Simulation summary

## wollastonite-type CaGeO3
r²SCAN results
electrons' distance to the next band at their edge: 1.62 eV
holes' least distance to the next band, among the states near their edge: 0.03 eV
hole mass in the lightest direction: 5.91 mₑ
distance from the holes' edge to the other spin's: 0.00 eV
holes' distance to the next band at their edge: 0.10 eV

## CaInO2Cl in C2/m
r2SCAN+rVV10 results
electrons' distance to the next band at their edge: 3.04 eV
holes' least distance to the next band, among the states near their edge: 0.00 eV
hole mass in the lightest direction: 2.27 mₑ
hole mass in the heaviest direction: 45.59 mₑ
distance from the holes' edge to the other spin's: 0.00 eV
holes' distance to the next band at their edge: 0.30 eV

## spinel Mg2GeO4
r2SCAN+rVV10 results
electrons' distance to the next band at their edge: 1.50 eV
holes' least distance to the next band, among the states near their edge: 0.00 eV
hole mass in the lightest direction: 2.50 mₑ
hole mass in the heaviest direction: 2.50 mₑ
distance from the holes' edge to the other spin's: 0.00 eV
holes' distance to the next band at their edge: 0.00 eV

## MgCdZn2S4 in I-4
r2SCAN+rVV10 results
electrons' distance to the next band at their edge: 1.16 eV
holes' least distance to the next band, among the states near their edge: 0.00 eV
hole mass in the lightest direction: 0.95 mₑ
hole mass in the heaviest direction: 0.99 mₑ
distance from the holes' edge to the other spin's: 0.00 eV
holes' distance to the next band at their edge: 0.00 eV

## hexagonal ErInO3
r2SCAN+rVV10 results
electrons' distance to the next band at their edge: 1.19 eV
holes' least distance to the next band, among the states near their edge: 0.00 eV
hole mass in the lightest direction: 1.45 mₑ
hole mass in the heaviest direction: 3.61 mₑ
distance from the holes' edge to the other spin's: 0.00 eV
holes' distance to the next band at their edge: 0.12 eV

## γ-In2Se3 in P61
r2SCAN+rVV10 results
electrons' distance to the next band at their edge: 0.62 eV
holes' least distance to the next band, among the states near their edge: 0.00 eV
hole mass in the lightest direction: 1.72 mₑ
hole mass in the heaviest direction: 2.56 mₑ
distance from the holes' edge to the other spin's: 0.00 eV
holes' distance to the next band at their edge: 0.14 eV

## Dy3BiO3 in C2/m
r2SCAN+rVV10 results
electrons' distance to the next band at their edge: 0.51 eV
holes' least distance to the next band, among the states near their edge: 0.07 eV
hole mass in the lightest direction: 0.10 mₑ
hole mass in the heaviest direction: 7.38 mₑ
distance from the holes' edge to the other spin's: 0.00 eV
holes' distance to the next band at their edge: 0.25 eV

## AgInSiS4 in I-4
r²SCAN results
electrons' distance to the next band at their edge: 1.58 eV
holes' least distance to the next band, among the states near their edge: 0.29 eV
hole mass in the lightest direction: 0.99 mₑ
hole mass in the heaviest direction: 1.63 mₑ
distance from the holes' edge to the other spin's: 0.00 eV
holes' distance to the next band at their edge: 0.37 eV